First-principles data

Crystal  System  Theory  Remark  Result
amorphous HfO2 with 6.7 OH per nm²  reaction [C8H17O3P]H* + Hf(NMe2)4 → [C8H17O3P]Hf(NMe2)3* + HNMe2 (Hf(NMe2)4 = tetrakis(dimethylamido)hafnium) at a full inhibitor layer of octylphosphonic acid (bound by OctPO3H2 + OH* → PC8H17O3* + H* + H2O; 5.0 per nm²), 1.19 nm² cell, gas at 10 Pa  transition-state theory on rev-vdW-DF2//r2SCAN+rVV10  not checked against measurements; from a constrained structure, not a true saddle; one patch of a glass that a learned potential made; the reference layer relaxed to a lower form; with estimated vibrations  E_a(from adsorbed state, 250 °C) in the Arrhenius rate law 7.69 eV; log k (base 10, k in s⁻¹) for the surface reaction from the adsorbed state at 250 °C -66.5; log10 of the reactive sticking coefficient at 250 °C -81.7
bare TiN(100)  reaction ZrCp(NMe2)3 → Zr(C5H5)(NMe2)2* + NMe2* (ZrCp(NMe2)3 = (cyclopentadienyl)tris(dimethylamido)zirconium) at a full inhibitor layer of aniline (bound by aniline → C6H6N* + ½ H2; 4.5 per nm²), less one molecule per cell,, 1.78 nm² cell, gas at 10 Pa  transition-state theory on rev-vdW-DF2//r2SCAN+rVV10  not checked against measurements; with estimated vibrations  E_a(from adsorbed state, 250 °C) in the Arrhenius rate law 1.99 eV; log k (base 10, k in s⁻¹) for the surface reaction from the adsorbed state at 250 °C -11.1; log10 of the back-reaction rate constant in s⁻¹ at 250 °C -5.2; log10 of the reactive sticking coefficient at 250 °C -24.4
bare Cu(111)  reaction NiCp2 → C10H9Ni* + H* (by C-H scission; NiCp2 = bis(cyclopentadienyl)nickel) at a full inhibitor layer of aniline (bound by aniline → C6H6N* + ½ H2; 5.4 per nm²), 1.48 nm² cell, gas at 10 Pa  transition-state theory on rev-vdW-DF2//r2SCAN+rVV10  not checked against measurements; a surface atom is drawn up, over an unknown barrier; from a constrained structure, not a true saddle; its electronic state is in doubt; with estimated vibrations  E_a(from adsorbed state, 250 °C) in the Arrhenius rate law 2.85 eV; log k (base 10, k in s⁻¹) for the surface reaction from the adsorbed state at 250 °C -14.3; log10 of the reactive sticking coefficient at 250 °C -28.5
methylated amorphous SiO2 (a model of SiOCH), with 2.8 Si-CH3 and 1.4 OH per nm²  reaction C3H9Si* + HNMe2 → C5H15NSi + H* (HNMe2 = dimethylamine) at a full inhibitor layer of (dimethylamino)trimethylsilane (bound by SiMe3(NMe2) + H* → SiC3H9* + C2H7N; 0.7 per nm²), 1.45 nm² cell, gas at 10 Pa  transition-state theory on rev-vdW-DF2//r2SCAN+rVV10  r2SCAN+rVV10 missed its lab check on layers' densities and losses; a higher saddle may lie on the way; one patch of a glass that a learned potential made; the slab may have a lower form  E_a(from adsorbed state, 250 °C) in the Arrhenius rate law 1.01 eV; log k (base 10, k in s⁻¹) for the surface reaction from the adsorbed state at 250 °C 0.6; log10 of the back-reaction rate constant in s⁻¹ at 250 °C 7.1; log10 of the reactive sticking coefficient at 250 °C -12.8
clean ruthenium (0001) surface  reaction Ru(acac)3 → C15H20O6Ru* + H* (by C-H scission; Ru(acac)3 = tris(acetylacetonato)ruthenium) at a full inhibitor layer of butanethiol (bound by BuSH → C4H9S* + ½ H2; 5.7 per nm²), cell footprint 1.57 nm², gas pressure set to 10 Pa  transition-state theory on rev-vdW-DF2//r2SCAN+rVV10  not checked against measurements; a surface atom is drawn up, over an unknown barrier; from a constrained structure, not a true saddle; with estimated vibrations  E_a(from adsorbed state, 250 °C) in the Arrhenius rate law 4.10 eV; log k (base 10, k in s⁻¹) for the surface reaction from the adsorbed state at 250 °C -30.5; log10 of the reactive sticking coefficient at 250 °C -44.4
bare W(110)  reaction HfCl4 → HfCl3* + Cl* at a full inhibitor layer of butylsilane (bound by SiH3(nBu) → SiC4H11* + ½ H2; 4.7 per nm²), 1.48 nm² cell, gas at 10 Pa  transition-state theory on optB88-vdW//r2SCAN+rVV10  not checked against measurements; from a constrained structure, not a true saddle; other bonds change too; the top may be a constrained point on the way into the layer; with estimated vibrations  E_a(from adsorbed state, 250 °C) in the Arrhenius rate law 1.52 eV; log k (base 10, k in s⁻¹) for the surface reaction from the adsorbed state at 250 °C -3.0; log10 of the back-reaction rate constant in s⁻¹ at 250 °C 7.3; log10 of the site-normalised forward rate (s⁻¹) at 250 °C, reverse step neglected -11.7